First-principles data

## AgIn₈ in I4/mmm
BLYP results
density of electronic states g(E) within roughly 0.2 eV on either side of the Fermi level: 0.464 states/eV per atom

## V₄MoIr₅ in P4/mmm
DFT-PBEsol results
density of electronic states g(E) within roughly 0.2 eV on either side of the Fermi level: 0.964 states/eV per atom

## LaRh2P2 in P4/nmm
HISS results
density of electronic states g(E) within roughly 0.2 eV on either side of the Fermi level: 0.286 states/eV per atom

## Pd₅Zn in P6̄2m
DFT (r2SCAN) results
density of electronic states g(E) within roughly 0.2 eV on either side of the Fermi level: 1.324 states/eV per atom

## BaMgCu₂ in R3̄m
DFT (LDA) results
density of electronic states g(E) within roughly 0.2 eV on either side of the Fermi level: 0.571 states/eV per atom
mean magnitude of the group velocity on the Fermi surface: 5.280 10⁵ m/s

## V11Mo in Immm, (001) surface, 12.6 Å film
DFT (LDA) results
density of electronic states g(E) within roughly 0.2 eV on either side of the Fermi level: 1.585 states/eV per atom

## Nb₂WMo₃ (0 1 0) in Cmmm, 20.2 Å thick film
HISS results
remark: doubtful
density of electronic states g(E) within roughly 0.2 eV on either side of the Fermi level: 0.465 states/eV per atom

## Zr2In in C2/m
HSE03 results
density of electronic states g(E) within roughly 0.2 eV on either side of the Fermi level: 0.490 states/eV per atom

## Ta₂NbWC₄ (1 1 0) in P4mm, 11.1 Å thick film
hybrid DFT (HSE06) results
density of electronic states g(E) within roughly 0.2 eV on either side of the Fermi level: 0.339 states/eV per atom

## MgRhNiIn (1 1 0) in F4̄3m, 6.6 Å thick film
DFT-PBEsol results
density of electronic states g(E) within roughly 0.2 eV on either side of the Fermi level: 0.445 states/eV per atom

## TiIn2 in Cmmm, (100) surface, 8.5 Å film
r2SCAN+SOC results
density of electronic states g(E) within roughly 0.2 eV on either side of the Fermi level: 0.772 states/eV per atom

## YNiCu in Pmma, (100) surface, 10.0 Å film
DFT (r2SCAN) results
remark: doubtful
density of electronic states g(E) within roughly 0.2 eV on either side of the Fermi level: 0.672 states/eV per atom

## Mg₂La₃In₄ in C2/m
SG4 results
density of electronic states g(E) within roughly 0.2 eV on either side of the Fermi level: 0.647 states/eV per atom

## Nb₃Si₂ (1 0 0) in P4/mbm, 6.7 Å thick film
r2SCAN+SOC results
density of electronic states g(E) within roughly 0.2 eV on either side of the Fermi level: 0.979 states/eV per atom

## Hf5Mn4Ga in P4/mmm, (110) surface, 4.5 Å film
DFT (r2SCAN) results
density of electronic states g(E) within roughly 0.2 eV on either side of the Fermi level: 0.921 states/eV per atom
spin polarization ratio near the Fermi energy: -11.43 %
maximum site-projected spin moment: 3.427 μB

## WAgCu, film with its surfaces parallel to the (100) planes, thickness of about 11 Å, with substitution of the outermost Ag by Au
DFT-PBEsol results
density of electronic states g(E) within roughly 0.2 eV on either side of the Fermi level: 0.618 states/eV per atom

## Ba₅CaMg₄ (1 0 1) in P4/mmm, 8.4 Å thick film
r2SCAN+SOC results
remark: doubtful
density of electronic states g(E) within roughly 0.2 eV on either side of the Fermi level: 1.215 states/eV per atom

## Hf₂ZnC (112̄0) in R3̄m, 9.7 Å thick film
DFT (LDA) results
density of electronic states g(E) within roughly 0.2 eV on either side of the Fermi level: 0.677 states/eV per atom

## Ta₅Ru₃ (1 1 0) in P4/mmm, 9.0 Å thick film
DFT-PBEsol results
density of electronic states g(E) within roughly 0.2 eV on either side of the Fermi level: 0.912 states/eV per atom

## TaMoS₄ in Pmma, 2D sheet, number of layers: 2
HISS+SOC results
density of electronic states g(E) within roughly 0.2 eV on either side of the Fermi level: 0.256 states/eV per atom

## ScW in P4/nmm, (001) surface, 7.5 Å film
r2SCAN+SOC results
density of electronic states g(E) within roughly 0.2 eV on either side of the Fermi level: 0.799 states/eV per atom

## AuAg5Zn6 in Cmmm, (010) surface, 19.7 Å film
DFT (LDA) results
density of electronic states g(E) within roughly 0.2 eV on either side of the Fermi level: 0.263 states/eV per atom

## LaUAs₂ (1 1 0) in P4/mmm, 5.9 Å thick film
PBEsol+SOC results
density of electronic states g(E) within roughly 0.2 eV on either side of the Fermi level: 1.605 states/eV per atom
maximum site-projected spin moment: 2.125 μB
largest magnitude of the atomic orbital moment μL: 3.326 μB

## Ca6AuSb2 in P-62m, (10-10) surface, 7.1 Å film
HISS results
density of electronic states g(E) within roughly 0.2 eV on either side of the Fermi level: 0.522 states/eV per atom

## In₂AlN₂P in Imm2
DFT (LDA) results
density of electronic states g(E) within roughly 0.2 eV on either side of the Fermi level: 0.133 states/eV per atom

## LuCuAs₂ (1 0 0) in P4/nmm, 7.6 Å thick film
vdW-DF results
density of electronic states g(E) within roughly 0.2 eV on either side of the Fermi level: 0.150 states/eV per atom

## TiSnSe₄ in C2/m, 2D sheet, number of layers: 2
DFT (LDA) results
density of electronic states g(E) within roughly 0.2 eV on either side of the Fermi level: 0.265 states/eV per atom

## MnPt₂Al, film with its surfaces parallel to the (110) planes, film thickness ~12 Å
DFT (LDA) results
remark: not the ground state
density of electronic states g(E) within roughly 0.2 eV on either side of the Fermi level: 0.496 states/eV per atom
spin polarization ratio near the Fermi energy: -28.50 %
maximum site-projected spin moment: 4.240 μB

## V₅GaAl₂ (1 0 0) in I4/mmm, 9.1 Å thick film
r2SCAN+SOC results
density of electronic states g(E) within roughly 0.2 eV on either side of the Fermi level: 0.812 states/eV per atom

## Y3Sn7 in Cmmm, (100) surface, 6.5 Å film
DFT (LDA) results
remark: doubtful: the cells may differ in a second way, such as a distortion that only some of them made, so their differences needn't come from the stated change
density of electronic states g(E) within roughly 0.2 eV on either side of the Fermi level: 0.707 states/eV per atom

## CaZn₂Si₂ (1 0 0) in I4/mmm, 4.2 Å thick film
r2SCAN+D3(BJ)-ATM results
remark: doubtful
density of electronic states g(E) within roughly 0.2 eV on either side of the Fermi level: 0.396 states/eV per atom

## VW₄Si₁₀ (0 0 1) in Fmmm, 11.3 Å thick film
r2SCAN+SOC results
density of electronic states g(E) within roughly 0.2 eV on either side of the Fermi level: 0.453 states/eV per atom